First-principles data

1. Br8CeCs3Li2 (space group P-3m1): HSE06 sizes of the largest moments within atomic spheres (Ce) 0.99 μB
2. Ag2I4Po (space group I4/m): HSE06 calculated band gap 2.28 eV
3. KOCN (space group Ima2): r2SCAN mean electron mass 0.61 m_e
4. Ca2NiRhSb2 (space group Ibam), 121Sb Mössbauer spectroscopy: r2SCAN isomer shift against InSb (Sb) 1.84 mm/s, quadrupole coupling (Sb) 1.93 mm/s, field gradient Vzz (Sb) -4.41 ×10²¹ V/m², field gradient's asymmetry (Sb) 0.38